| compound | space group | case | theory | electronic DOS in a window of about ±0.4 eV centered on the Fermi energy [states/eV per atom] | spin polarisation of the electronic states near the Fermi level [%] | net μ<sub>spin</sub> per cell [μB] | maximum local spin moment [μB] |
|---|---|---|---|---|---|---|---|
| TlRuTeO<sub>6</sub> | P312, trigonal | neutral interstitial lithium atom, 27 atoms per supercell | BEEF-vdW | 0.372 | -30.91 | 3.652 | 1.034 |